Computed values

## RbSrAs in P4/nmm
r2SCAN results
magnetic moment: 0.00 μB per atom

## EuNa4Si2S6 in C2/m
PBE results
magnetic moment: 0.54 μB per atom

## KCs2Sb in F-43m
r²SCAN+rVV10 results
magnetic moment: 0.00 μB per atom

## HfRbO2F in Pmma
r²SCAN+rVV10 results
magnetic moment: 0.00 μB per atom

## Pt3Tl2Se4 in Immm
r²SCAN+rVV10 results
magnetic moment: 0.00 μB per atom

## PbCuGd in P63mc
r2SCAN results
magnetic moment: 0.00 μB per atom

## MgBaCl4 in I41/a
r²SCAN+rVV10 results
magnetic moment: 0.00 μB per atom

## quadruple perovskite Mn4Cu3BiO12
r2SCAN results
magnetic moment: 0.50 μB per atom